Q: What does HSE06+D3(BJ) give for a regular Al-O bond near the interface of amorphous Al2O3 on SnO(001) (0.4 Å into the amorphous Al2O3 from interface 1, total charge 0, reaction: Al-O + H2O → Al-OH + H-O) (remark: one path at one site in one model; may include a change elsewhere in the stack; not checked against measurements)?
A: The energy of the initial state with respect to the neutral site plus free H2O is 0.79 eV, the transition-state energy, E_TS, with the bare neutral site and H2O in the gas phase as the energy zero is 1.06 eV and the final-state energy relative to the isolated neutral site and gas-phase H2O is -0.38 eV.

Q: What does HSE06 give for a Mg vacancy neighboring a F atom occupying an O lattice site in magnesia [Fm-3m] (charge +1, spin 1, about Cs symmetry, nucleus: O with 6 Mg at 2.08 to 2.14 Å, 5.11 Å from the atom with the most spin, mean of 2 alike) (remark: HSE06, which gave the structure, may spread the hole too far)?
A: The isotropic hyperfine interaction with the oxygen-17 nucleus is -1.07 MHz, the ¹⁷O anisotropic HFCC A_aniso (A∥ = A_iso + 2A_aniso) is -2.64 MHz, the oxygen-17 quadrupole coupling constant (QCC) is -0.70 MHz, the EFG asymmetry parameter η is 0.48, the spin density integrated over the atom's Voronoi cell is 0.029 electrons and the PAW-sphere s spin population of the atom is 0.001 electrons.

Q: What does LAK on r2SCAN geometries give for an O atom (bonded to 4 In; to 3 In without the defect; 3.73 Å from the defect) at an O vacancy with one H 3.7 Å away (charge -1; as H on metal; the missing O was bonded to 2 In and 1 Ga; the metals nearest to the vacant site are In at 2.0 Å, In at 2.0 Å, In at 3.4 Å, In at 3.4 Å and In at 3.5 Å) in amorphous In-Ga oxide (In:Ga = 3:1) (remark: such values missed their lab check; a learned potential made the glass; metals trap two of the electrons, and in HSE06 such forms are almost never as stable as charge +1)?
A: The NQCC C_Q for ¹⁷O is -1.24 MHz.

Q: What does r²SCAN give for the O self-interstitial neighboring a Hf atom occupying a La lattice site in hexagonal lanthanum(III) oxide [P-3m1] (charge +1, at a 6-fold site of O, C1 symmetry, atom: the defect's O, with 1 O, 1 Hf and 3 La as neighbours)?
A: The maximum eigenvalue of the atom's 3×3 on-site Hessian block (all other atoms frozen) is 27.8 eV/Å², the on-site force constant along the intermediate principal axis (all other atoms fixed) is 9.38 eV/Å² and the lowest eigenvalue of the single-atom Hessian (all other atoms frozen) is 5.07 eV/Å².

Q: What does HSE06-D3(BJ)//r2SCAN+rVV10 with a ωB97M-V cluster correction give for the etch step (*Ge)GeH2Cl → *GeCl + GeH2(g) (GeH2 leaving) on Ge(111), with one H on each top Ge atom (1.25 nm² cell) (remark: r2SCAN+rVV10 missed its lab check on barriers; the products lie above the transition state; the saddle covers only part of the step)?
A: The activation energy barrier is 1.64 eV and the maximum energy increase from any state to any later state along the reaction path, counting desorption is 2.12 eV.

Q: What does r²SCAN give for an interstitial Li atom neighboring a Cd atom occupying a Ga lattice site in hexagonal gallium(III) nitride (charge 0)?
A: The ⟨q_Bader⟩ over 2 N atoms at 1.7 Å from the defect centre is -1.64 e, the ⟨q_Bader⟩ over 4 Ga atoms at 2.7 Å from the defect centre is 1.58 e, the Q_N (Bader, single atom at r = 2.7 Å from the defect centre) is -1.62 e, the Q_N (Bader, single atom at r = 2.8 Å from the defect centre) is -1.66 e, the Q_N (Bader, single atom at r = 2.9 Å from the defect centre) is -1.58 e and the Q_N (Bader, single atom at r = 3.0 Å from the defect centre) is -1.58 e.

Q: What does ωB97M-V//r2SCAN+rVV10 give for the reaction Sn* + 4 F* + 2 HI(g) → Sn vacancy + SnF2I2(g) + 2 HF(g) at a top Sn atom (originally bonded to 6 F) on SnF4(001) (1.65 nm² cell) (remark: r2SCAN+rVV10 missed its lab check on which materials etch)?
A: The total reaction energy per atom removed is 2.89 eV.

Task: estimate the r2SCAN ΔSCF on r2SCAN+rVV10 geometries result for a C atom (in C9H24HfN3; bonded to 3 H and N; one of 3 alike) of the adsorbed product of the step O-H* + Hf(NEtMe)4 → O-Hf(NEtMe)3* + HNEtMe on hydroxylated monoclinic HfO2(-111), with 2.3 terminal OH and 2.3 bridging OH per nm² (coverage 0.76 per nm²) (remark: not checked against measurements; the product may have lower forms).
Answer: core-level shift of C 1s, referenced to C bonded to 3 H and N in isolated Hf(NEtMe)4, mean of 4 such atoms -0.11 eV, initial-state effect on the C 1s CLBE shift, referenced to C bonded to 3 H and N in Hf(NEtMe)4 vapor, mean over 4 such atoms 0.62 eV and C 1s core-level shift, final-state (screening) term, referenced to the average over 4 C bound to 3 H and N in gaseous TEMAH -0.73 eV

Q: What does r2SCAN ΔSCF on r2SCAN+rVV10 geometries give for a C atom (in C2CoNO3; bonded to O and Co, and to Ir of the surface) of reacted Co(CO)3(NO) (split into C2CoNO3 (on Ir) and CO (on Ir)) on clean Ir(111) surface (coverage 0.98 per nm²) (remark: not checked against measurements; other products may be lower)?
A: The C 1s CLS with the bare substrate's work function added, vs. gaseous Co(CO)3(NO) (C site bonded to O and Co) is -2.76 eV, the initial-state part of the C 1s shift (relative to C bonded to O and Co in gaseous Co(CO)3(NO), after adding the adsorbate-free surface's work function) is 0.30 eV and the final-state (screening) part of the C 1s shift (relative to C bonded to O and Co in gaseous Co(CO)3(NO), after adding the adsorbate-free surface's work function) is -3.06 eV.

Q: What does harmonic transition-state theory on rev-vdW-DF2 give for the reaction Ni(dmap)2* → Ni(dmap)* + dmap* on Ni/Si-terminated NiSi(111) precovered with 3.9 I per nm² (1.54 nm² cell, dmap: 1-dimethylamino-2-propoxide) (remark: this method missed its lab check on clean surfaces' barriers; any barrier to entering the layer is left out; may be too fast, as any rise to the separated fragments isn't counted)?
A: The log10 of the reactive sticking coefficient at 300 °C, neglecting site blocking by the layer is 0.0.

Q: What does HISS give for the near-interface V_Si-3H complex at SiO2 on Si(001), model 2 (2.7 Å into the Si from interface 1) (remark: one site in one model; includes a wider rearrangement of the stack; the same calculation in HSE06 missed its lab check)?
A: The ε(+1/0) − E_VBM, Si is 0.43 eV.

Task: estimate the r2SCAN+rVV10 result for the band of the Si-H stretch of SiH2 bonded to Cl and Ge (the higher in wavenumber of 2 such; one mode per cell) at the reacting site after the step SiH2Cl2(g) → SiH2Cl* + Cl* (at two bonded surface atoms (bare Si and bare Ge)) on (110)-oriented silicon with hydrogen surface termination outside the reaction site (1.3 nm² cell) (remark: the product may have lower forms).
Answer: bond length averaged over the stretching bonds 1.476 Å and bond-parallel Cartesian force constant k_∥ between the two bonded atoms 17.4 eV/Å²

Q: What does r2SCAN+rVV10 give for wurtzite AlN co-doped with Zn (16.7% of cation sites) and Zr (16.7% of cation sites) ((0001) film at -2% biaxial strain, one quasi-random Al32Zn8Zr8N48 cell, uniform polarization reversal through the layered hexagonal structure)?
A: The anion switching displacement relative to the cations (mean) is 1.242 Å and the effective charge of an anion over its travel is -2.91 e.

Task: estimate the rev-vdW-DF2 result for the band of the Si-O stretch of OH bonded to Si (the higher in wavenumber of 2 such; one mode per cell) at the reacting site after the step O-SiMe3* + SiH(NMe2)3 → O-SiH(NMe2)2* + SiMe3(NMe2) (earlier: SiMe3(NMe2) binds at O-H and loses NMe2 as HNMe2) on α-cristobalite SiO2(101) with a single-silanol density of 4.9 nm⁻² (1.6 nm² cell) (remark: the product may have lower forms).
Answer: bond length averaged over the stretching bonds 1.624 Å

Q: What does r2SCAN on HSE06 geometries give for B on C's site next to N on C's site in C [Fd-3m] (charge -1, spin 1/2, about Cs symmetry, nucleus: C with 4 C at 1.53 to 1.55 Å, 2.36 Å from the atom with the most spin)?
A: The spin density integrated over the atom's Voronoi cell is 0.025 electrons.

Task: estimate the r2SCAN on HSE06 geometries result for an interstitial H atom neighboring a Ca atom occupying an Al lattice site in α-aluminium oxide (charge +2, spin 1, about C1 symmetry, nucleus: Ca with 6 O at 2.08 to 2.42 Å, part of the defect, 4.11 Å from the atom with the most spin) (remark: the isotropic part lacks core polarization).
Answer: isotropic hyperfine coupling constant a_iso of ⁴³Ca -13.1 MHz and anisotropic ⁴³Ca hyperfine constant b (A∥ = a + 2b) -1.60 MHz

Q: What does LAK on r2SCAN geometries give for an O atom (bonded to 2 Ga and 1 Zn; 2.70 Å from the defect) at an O vacancy with one H 3.9 Å away (charge -1; as H on metal; the missing O was bonded to 3 Ga; the metals nearest to the vacant site are Ga at 1.3 Å, Ga at 1.5 Å, Zn at 1.8 Å, Zn at 3.2 Å and Zn at 3.3 Å) in amorphous gallium-zinc oxide (1:1 Ga:Zn) (remark: such values missed their lab check; a learned potential made the glass; metals trap two of the electrons)?
A: The NQCC C_Q for ¹⁷O is 2.63 MHz.

Task: estimate the transition-state theory on r2SCAN+rVV10 with PBEsol's prefactor result for a lone In adatom at a square-microfaceted A step on Rh(111) (remark: this method missed its lab check on barriers; the slab's magnetism may be an artefact).
Answer: periphery-diffusion hopping rate per path along the foot of the step at 25 °C 1.5e+06 s⁻¹, periphery-diffusion hopping rate per path along the foot of the step at 100 °C 2.7e+07 s⁻¹, periphery-diffusion hopping rate per path along the foot of the step at 250 °C 7.2e+08 s⁻¹ and periphery-diffusion hopping rate per path along the foot of the step at 400 °C 4.5e+09 s⁻¹

Q: What does LAK on r2SCAN geometries give for an In atom (bonded to 5 O at 2.05 to 2.23 Å) in amorphous indium-zinc oxide (2:1 In:Zn) (defect-free, quenched sample 3) (remark: such values missed their lab check, which had only other elements; a learned potential made the glass)?
A: The ¹¹⁵In nuclear quadrupole coupling constant (C_Q) is -221 MHz.

Q: What does harmonic transition-state theory on optB88-vdW//rev-vdW-DF2 give for the reaction Al(CH3CH(CH2)CH3)3* → Al(CH3CH(CH2)CH3)2* + CH3CH(CH2)CH3* on Al/Ni-terminated NiAl(110) precovered with 1.2 iPr-dad per nm² (1.64 nm² cell, iPr-dad: 1,4-diisopropyl-1,4-diazabutadiene) (remark: the same calculation in rev-vdW-DF2 missed its lab check on clean surfaces' barriers; may be too fast, as any rise to the separated fragments isn't counted)?
A: The log10 of the forward rate constant in s⁻¹ at 200 °C is 7.3, the log10 of the forward rate constant in s⁻¹ at 300 °C is 7.9 and the log10 of the forward rate constant in s⁻¹ at 400 °C is 8.3.

Q: What does r2SCAN with HSE06 band edges give for a W atom occupying a C lattice site in silicon carbodiimide nitride [Aea2] (remark: spin-orbit coupling matters here, and is left out; less sure for a partly filled d or f shell; the host's gap may be too narrow)?
A: The ε(2-/1-) − E_v is 3.86 eV and the E_c − ε(2-/1-) is 1.92 eV.

Task: estimate the rev-vdW-DF2//r2SCAN+rVV10 result for W(NtBu)2(NMe2)2 adsorbed on bare β-Ga2O3(010) (coverage 0.49 per nm², intact) (remark: not checked against measurements; the surface is metastable, as it has a lower form).
Answer: adsorption energy (negative if bound) -3.73 eV

Q: What does HSE06 give for an As atom occupying an Al lattice site in wurtzite aluminum nitride [P63mc] (net spin 1 μB at charge -1 and 0 μB at charge -2) (remark: one charge is never the lowest (negative U))?
A: The ε(2-/1-) − E_v is 4.49 eV and the E_c − ε(2-/1-) is 1.11 eV.

Q: What does HSE06 give for Si on Zr's site next to Ti on Zr's site in monoclinic ZrO2 [P21/c] (in its lowest form at each charge) (remark: the supercell may bias an open shell's anisotropy; not checked against measurements)?
A: The Fermi level above E_V at which the stable charge state changes between 0 and -1, for a hydrostatic volume change of -1.5% is 3.724 eV, the Fermi level above E_V at which the stable charge state changes between 0 and -1, for a hydrostatic volume change of +1.5% is 3.638 eV, the defect level E(0/-1) − E_v, (001) biaxial strain of -2% is 3.887 eV, the defect level E(0/-1) − E_v, (001) biaxial strain of +2% is 3.541 eV, the CTL (0/-1) referenced to the valence band edge at -1% strain, uniaxial loading along [100] is 3.712 eV and the CTL (0/-1) referenced to the valence band edge at +1% strain, uniaxial loading along [100] is 3.626 eV.